Computed values

1. Sr2CaAu (space group P4mm): GGA-PBEsol bulk modulus B_0 24 GPa
2. MgBi4O8 (space group P-1), -2% equibiaxial strain in (001): PET-OMAD-S+D3(BJ) (machine-learned potential) (remark: without LO-TO splitting) highest optical phonon frequency at Γ 570 1/cm
3. Ti3Se3S2Te (space group P1): r²SCAN computed VBM–CBM gap 0.0 eV
4. MnFePtAl (space group F-43m): MS0 electronic DOS in a window of about ±0.2 eV centered on the Fermi energy 0.574 states/eV per atom, mean carrier speed at the Fermi energy 2.060 10⁵ m/s, spin polarization P close to the Fermi level 96.16 %, largest local spin magnetic moment μ_spin 3.220 Bohr magnetons
5. WInO4 (space group P21/c), [100] axis strained uniaxially by -1.2%: GGA-PBEsol volume per atom 12 A^3/atom
6. MgCd3ZnTe5 (space group R3m): PET-OMat-S (machine-learned potential) E_form -0.5 eV/atom
7. BaMgAsBr (space group P4/nmm), +1% biaxial strain in the (110) plane: DD-r2SCANH+SOC computed minimum direct band gap 2.457 eV
8. NbNi6Sn (space group P4/mmm): HSE06 second-order elastic constant C33 283.7 GPa, second-order elastic constant C44 96.40 GPa, Poisson's ratio (Voigt–Reuss–Hill average) 0.308, longitudinal acoustic velocity (polycrystalline average) 5.769 km/s, polycrystalline shear wave velocity 3.037 km/s, Debye temperature from elastic wave velocities 438.8 K
9. CaReF6 (space group R-3), biaxially strained by +2% in the (11-20) plane, cell otherwise fixed: LDA total magnetic moment per atom 0.4 μ_B/atom
10. CaLaAgCu (space group F-43m): r²SCAN bulk modulus B_0 52 GPa
11. InMnGaF6 (space group P312), -1.5% equibiaxial strain in (0001): GGA-PBEsol largest local spin magnetic moment μ_spin 4.338 Bohr magnetons, strain energy 2.089 meV atom⁻¹, half-trace of the in-plane stress tensor (compression negative) -1.358 GPa
12. Na2InNbO4 (space group I-42m): GAM (remark: doubtful: it relaxed to a cell whose proportions differ from the given one's by over 8%) volume per atom 18 A^3/atom